Computed values

At the r²SCAN level, Mo2Zn [P-3m1] shows a formation energy per atom of 0.06 eV/atom.